compound & symmetry & case & method & lowest optical phonon at the zone centre (negative if imaginary) [cm⁻¹] \\
\hline
C & - & nanosheet, +3.2% biaxial strain in its plane & DFT-PBE & 866.8 \\
PbTe & - & nanosheet, on the lattice of SnTe & SevenNet-l3i5 (machine-learned potential) & 30.09 \\
Al5PAs2Sb2 & R3m & - & PET-OMat-S (machine-learned potential) & 41.66 \\
AlIn5P6 & Cm & - & SevenNet-l3i5 (machine-learned potential) & 73.25 \\
EuSrSe2 & P4/mmm & - & SevenNet-0 (machine-learned potential) & 54.27 \\
Ge9Si & I-4m2 & +0.75% shear strain between [100] and [001] & DFT-PBEsol & 61.08 \\
MgSnN2 & P3m1 & at 12 GPa & DFT-PBEsol & 117.2 \\
InGaPAs & P3m1 & -1.2% biaxial strain in the (0001) plane & DFT-PBEsol & 48.57 \\